First-principles data

We ran DFT-r2SCAN on an O atom (bonded to 2 Ga and 2 Zn; 3.40 Å from the defect) at interstitial H (charge +1; as a hydroxyl; nearest metals Zn at 2.4 Å, Ga at 2.4 Å, Ga at 2.5 Å, Zn at 2.6 Å and Ga at 2.7 Å) in amorphous Ga-Zn oxide (Ga:Zn = 2:1) (remark: such values missed their lab check; a learned potential made the glass) and found that its C_Q(¹⁷O) is -2.62 MHz and its asymmetry parameter η of the electric field gradient tensor is 0.86.
We ran DFT-r2SCAN on an O atom (bonded to 2 In and 2 Zn; 3.30 Å from the defect) at an O vacancy (charge +2; the missing O was bonded to 1 In and 3 Zn; nearest metals Zn at 2.1 Å, Zn at 2.1 Å, In at 2.5 Å, Zn at 2.8 Å and In at 3.3 Å) in amorphous In-Zn-O with In:Zn = 1:3 (remark: not checked against measurements; a learned potential made the glass; without the cell's charged background, about 0.2 eV higher per unit of positive charge; with the core hole its sign may differ) and found that its O 1s XPS binding energy shift (initial-state approximation) referenced to the mean of all O sites in the defect-free film is 0.06 eV and its ΔE_B(O 1s, initial state) with respect to the same site in the defect-free cell is 0.06 eV.
When a Mg substitutional on Ti (Mg_Ti) in Ti2AlN (P6_3/mmc) is calculated with DFT-r2SCAN, the net Bader charge of magnesium is 1.64 e, the magnetic moment on the Mg atom is 0 Bohr magnetons, the V_rel is 3.1 Å^3 and the minimum Mg-N distance is 2.15 angstrom.
When a shorted capacitor of polar (Pca21) Hf0.5Zr0.5O2 (001) between W(110) electrodes (8 cation planes thick, ordered alloy, bcc W strained to fit the film, abrupt single-domain model, polarization counted from cubic fluorite, with Ti in place of the metal of the electrode's first plane at its top interface, polarized toward the top interface, at the interface that the polarization points away from) is calculated with r2SCAN+rVV10 (remark: not checked against measurements), the interlayer spacing between the last cation layer of the film and the first electrode layer is 2.75 angstrom, the first-layer buckling of the electrode is 0.23 angstrom, the electrode Bader charge (half nearest the interface) is 2.87 e/nm², the average net Bader charge of the outermost O in the film is -1.26 e and the maximum height of the film's O atoms above its outermost cation plane is 1.44 angstrom.
When a freestanding 1.11 nm thick membrane with (001) surface orientation, made of nickel monosilicide (NiSi) (Pnma) (slab of 16 atomic layers cleaved to leave Si 0.59 Å above the underlying Ni plane on each face, upper face carrying an ordered array of 5.9 N adatoms per nm²) is calculated with DFT-r2SCAN, the vertical distance of nitrogen above the slab's uppermost atom is 0.57 angstrom, the minimum distance between adsorbed N and its nearest Si neighbor is 1.77 angstrom and the minimum distance between adsorbed N and its nearest Ni neighbor is 2.09 angstrom.
When SiH3Cl(ads) → SiH2Cl(ads) + H(ads) on Si-terminated NiSi2(111), CO-precovered at 7.8 nm⁻² (cell cross-section 1.15 nm^2) is calculated with rev-vdW-DF2 (remark: this method missed its lab check on clean surfaces' barriers; the surface itself rearranges; the layer rearranges into a lower form than its reference; an adsorbed state may be short-lived; the layer has a lower arrangement that the search missed; counts from the reactant's rearranged layer; the layer is metastable), the activation energy (E_a) relative to the adsorbed reactant state is 1.01 eV.
We ran DFT-r2SCAN on a Na substitutional on Ga (Na_Ga) in zinc-blende gallium(III) antimonide (F-43m) (charge state -2, Na relaxed off-center, resembling an interstitial–vacancy pair) and found that its on-site spring constant k_min of sodium in the most compliant direction is 2.7 eV/Å², its on-site force constant of Na along the intermediate principal axis is 4.4 eV/Å² and its Na self-force constant along the stiffest principal axis is 4.4 eV/Å².
We ran ωB97X-D3(BJ) on the transition state of the gas-phase protolysis MoCp2Cl2 + N2H4 → Mo(NH2NH)Cp2Cl + HCl (singlet path, step 2 of 2) and found that its r(Mo–Cl) of the scissile bond is 4.52 angstrom, its Mayer bond order of the Mo–Cl bond broken in the reaction is 0.00, its r(H–N) of the scissile bond is 2.45 angstrom, its Mayer bond order of the H–N bond broken in the reaction is 0.00, its Mo-N internuclear distance for the bond formed in going from reactants to products is 2.03 angstrom and its Mo-N Mayer bond order (bond formed by the reaction) is 0.95.
When an unsupported 6-cation-layer Hf0.5Zr0.5O2 (001) slab cleaved from the monoclinic P21/c phase (Hf and Zr planes in alternation, 2×1 cell, bare slab, 2 Sm substituted for Hf and 1 O vacancy per 53 Å² cell, dopants in the surface cation layer of the pre-doping lower-vacuum-level face) is calculated with one-shot HSE06 on r2SCAN+rVV10 orbitals and geometries (remark: not checked against measurements; the k-mesh can miss a band edge; 4f levels left out), the surface ionization energy, face with the higher undoped-film vacuum level is 8.85 eV, the surface ionization energy, face with the lower undoped-film vacuum level is 6.93 eV, the electron affinity on the side that had the higher vacuum level in the undoped film is 3.85 eV, the electron affinity on the side that had the lower vacuum level in the undoped film is 1.93 eV and the computed energy gap (counting any surface states) is 5.00 eV.
When silicon nitride Si-N scission by HF2⁻ with NH4⁺ (aqueous, cluster model Si(NH2)2F-NHSiH3) (associative route in 1 M pre-associated etchant with 3 extra explicit solvent waters, an alternative to the lowest-lying route located) is calculated with ωB97M-V/C-PCM//B3LYP-D4 (remark: this method missed its lab check; ωB97M-V's Si-N barriers are far below those from measured etch rates), the ΔG‡ at 25 °C (maximum rise in G from the reactants or any prior minimum) is 61.5 kJ mol⁻¹.
We ran rev-vdW-DF2 on the band of the Si-O stretch of OH bonded to Si (mixed with the motion of the slab's own bonds; the higher in wavenumber of 2 such; 2 modes per cell) at the reacting site after the step O-H* + SiMe3(NC4H8) → O-SiMe2(NC4H8)* + CH4 on α-cristobalite SiO2(101) surface with 4.9 single silanol groups per nm² (supercell cross-section 1.6 nm²) (remark: the product may have lower forms) and found that its bond length averaged over the stretching bonds is 1.631 angstrom.
We ran DFT-r2SCAN on an O atom (bonded to 1 Ga and 3 Zn; 3.60 Å from the defect) at an O vacancy (charge 0; the missing O was bonded to 2 Ga and 1 Zn; nearest metals Zn at 1.5 Å, Ga at 1.9 Å, Ga at 2.4 Å, Zn at 3.2 Å and Zn at 3.4 Å) in amorphous Ga-Zn oxide (Ga:Zn = 1:2) (remark: such values missed their lab check; a learned potential made the glass) and found that its C_Q(¹⁷O) is 3.42 MHz and its asymmetry parameter η of the electric field gradient tensor is 0.87.